DFT results

amorphous Ti45Al30N25 (a-Ti45Al30N25), melt-quenched, frozen ions by r²SCAN + Kubo-Greenwood on PBEsol geometries (remark: this method missed its lab check on glasses; a learned potential made the glass) → ρ(T → 0) 219 uOhm cm
cubic Mo (space group Im-3m, No. 229), random distribution of Br on the Mo sublattice, concentration of 6.0 per 100 host sites, no thermal vibrations, isotropic average by LDA + Kubo-Greenwood on PBEsol geometries → residual (zero-temperature) resistivity 48.9 uOhm cm, concentration-normalised residual resistivity of the defects 8.2 μΩ cm per % of sites
orthorhombic TiSi2 (space group Fddd, No. 70), random distribution of Ru on the Ti sublattice, 19% of Ti sites, equivalent to 6.2 per 100 total lattice sites, no thermal vibrations, isotropic average by LDA + Kubo-Greenwood on PBEsol geometries → residual (zero-temperature) resistivity 194 uOhm cm, concentration-normalised residual resistivity of the defects 31 μΩ cm per % of sites
cubic Ir (space group Fm-3m, No. 225), random distribution of Pt on the Ir sublattice, concentration of 25.0 per 100 host sites, no thermal vibrations, isotropic average by r²SCAN + Kubo-Greenwood on PBEsol geometries (remark: spin-orbit coupling, which is left out, would probably raise it) → residual (zero-temperature) resistivity 13.4 uOhm cm, concentration-normalised residual resistivity of the defects 0.54 μΩ cm per % of sites
amorphous Ta72C18N10 (a-Ta72C18N10), melt-quenched, frozen ions by r²SCAN + Kubo-Greenwood on PBEsol geometries (remark: this method missed its lab check on glasses; a learned potential made the glass) → ρ(T → 0) 194 uOhm cm
amorphous Ir35Ta65, melt-quenched, atoms at rest by r²SCAN + Kubo-Greenwood on PBEsol geometries (remark: this method missed its lab check on glasses; not fully relaxed; a learned potential made the glass) → ρ(T → 0) 161 uOhm cm
amorphous Ru50Nb50, melt-quenched, atoms at rest by LDA + Kubo-Greenwood on PBEsol geometries (remark: the same calculation in r2SCAN missed its lab check on glasses; a learned potential made the glass) → ρ(T → 0) 115 uOhm cm
amorphous Ti60Si15N25, melt-quenched, atoms at rest by r²SCAN + Kubo-Greenwood on PBEsol geometries (remark: this method missed its lab check on glasses; quenched so fast that a real film may be bonded otherwise; a learned potential made the glass) → ρ(T → 0) 224 uOhm cm
amorphous Ti54N36O10 (a-Ti54N36O10), melt-quenched, frozen ions by r²SCAN + Kubo-Greenwood on PBEsol geometries (remark: this method missed its lab check on glasses; one sample is partly crystalline; a learned potential made the glass) → ρ(T → 0) 257 uOhm cm
cubic CoSi2 (space group Fm-3m, No. 225), random distribution of Sn on the Si sublattice, 9% of Si sites, equivalent to 5.8 per 100 total lattice sites, no thermal vibrations, isotropic average by LDA + Kubo-Greenwood on PBEsol geometries (remark: the extrapolation to zero broadening is over 20% unsure) → residual (zero-temperature) resistivity 8.3 uOhm cm, concentration-normalised residual resistivity of the defects 1.4 μΩ cm per % of sites
amorphous Ti36Al24N40 (a-Ti36Al24N40), melt-quenched, frozen ions by r²SCAN + Kubo-Greenwood on PBEsol geometries (remark: this method missed its lab check on glasses; the true value may be far higher, owing to localization; a learned potential made the glass) → ρ(T → 0) 305 uOhm cm
cubic W (space group Im-3m, No. 229), random distribution of Mo on the W sublattice, concentration of 25.0 per 100 host sites, no thermal vibrations, isotropic average by r²SCAN + Kubo-Greenwood on PBEsol geometries (remark: the extrapolation to zero broadening is over 20% unsure; spin-orbit coupling, which is left out, would probably raise it) → residual (zero-temperature) resistivity 1.2 uOhm cm, concentration-normalised residual resistivity of the defects 0.048 μΩ cm per % of sites
cubic Cu (space group Fm-3m, No. 225), random distribution of S on the Cu sublattice, concentration of 5.8 per 100 host sites, no thermal vibrations, isotropic average by PBEsol + Kubo-Greenwood → residual (zero-temperature) resistivity 50.7 uOhm cm, concentration-normalised residual resistivity of the defects 8.8 μΩ cm per % of sites
tetragonal Al2Cu (space group I4/mcm, No. 140), random distribution of Cl on the Al sublattice, 9% of Al sites, equivalent to 6.2 per 100 total lattice sites, no thermal vibrations, isotropic average by PBEsol + Kubo-Greenwood (remark: the lattice partly rebuilt itself on relaxing) → residual (zero-temperature) resistivity 61.7 uOhm cm, concentration-normalised residual resistivity of the defects 10 μΩ cm per % of sites
cubic Rh (space group Fm-3m, No. 225), random distribution of Hf on the Rh sublattice, concentration of 12.0 per 100 host sites, no thermal vibrations, isotropic average by PBEsol + Kubo-Greenwood → residual (zero-temperature) resistivity 38.3 uOhm cm, concentration-normalised residual resistivity of the defects 3.2 μΩ cm per % of sites
orthorhombic NiSi (space group Pnma, No. 62), vanadium atoms randomly occupying nickel lattice sites, Mott two-current model, 3.1 in every 100 lattice sites, equivalent to 6% of Ni sites, spins initialized ferromagnetically, lattice vibrations neglected, direction-averaged by LDA + Kubo-Greenwood on PBEsol geometries (remark: spin mixing could raise it) → residual (zero-temperature) resistivity 93.4 uOhm cm, concentration-normalised residual resistivity of the defects 30 μΩ cm per % of sites
hexagonal VSi2 (space group P6222, No. 180), randomly located oxygen interstitial defects (O_i), 12.2 per 100 host sites, ferromagnetic initial configuration, static lattice, directionally averaged, two-current model by r²SCAN + Kubo-Greenwood on PBEsol geometries (remark: not checked against measurements; spin mixing could raise it; the true value may be far higher, owing to localization; the host has few or slow carriers, so it may be off severalfold; some moments ended antiparallel, which may not be the lowest order; the interstitials may not be on their most stable site; another site could change it twofold or more; this functional tends to overestimate metals' moments) → residual (zero-temperature) resistivity 384 uOhm cm, concentration-normalised residual resistivity of the defects 32 μΩ cm per % of sites
hexagonal YAl3 (space group P63/mmc, No. 194), random distribution of Y on the Al sublattice, 8% of Al sites, equivalent to 6.2 per 100 total lattice sites, no thermal vibrations, isotropic average by r²SCAN + Kubo-Greenwood on PBEsol geometries → residual (zero-temperature) resistivity 122 uOhm cm, concentration-normalised residual resistivity of the defects 20 μΩ cm per % of sites
cubic Al (space group Fm-3m, No. 225), random distribution of In on the Al sublattice, concentration of 5.8 per 100 host sites, no thermal vibrations, isotropic average by LDA + Kubo-Greenwood on PBEsol geometries → residual (zero-temperature) resistivity 1.4 uOhm cm, concentration-normalised residual resistivity of the defects 0.24 μΩ cm per % of sites
amorphous Ru48W12C40, melt-quenched, atoms at rest by LDA + Kubo-Greenwood on PBEsol geometries (remark: the same calculation in r2SCAN missed its lab check on glasses; some light atoms bonded to each other; a learned potential made the glass) → ρ(T → 0) 161 uOhm cm
hexagonal Ru (space group P63/mmc, No. 194), random distribution of Cu on the Ru sublattice, concentration of 12.0 per 100 host sites, no thermal vibrations, isotropic average by PBEsol + Kubo-Greenwood → residual (zero-temperature) resistivity 48.9 uOhm cm, concentration-normalised residual resistivity of the defects 4.1 μΩ cm per % of sites
amorphous Ti36Si54O10, melt-quenched, atoms at rest by r²SCAN + Kubo-Greenwood on PBEsol geometries (remark: this method missed its lab check on glasses; glasses richer in Si come out far too low; not fully relaxed; a learned potential made the glass) → ρ(T → 0) 196 uOhm cm
cubic Mo3Si (space group Pm-3n, No. 223), randomly located oxygen interstitial defects (O_i), concentration of 3.1 per 100 host sites, no thermal vibrations, isotropic average by PBEsol + Kubo-Greenwood (remark: not checked against measurements; the interstitials may not be on their most stable site; another site could change it twofold or more) → residual (zero-temperature) resistivity 43.7 uOhm cm, concentration-normalised residual resistivity of the defects 14 μΩ cm per % of sites
amorphous Ti36Si54N10 (a-Ti36Si54N10), melt-quenched, frozen ions by r²SCAN + Kubo-Greenwood on PBEsol geometries (remark: this method missed its lab check on glasses; glasses richer in Si come out far too low; quenched so fast that a real film may be bonded otherwise; a learned potential made the glass) → ρ(T → 0) 184 uOhm cm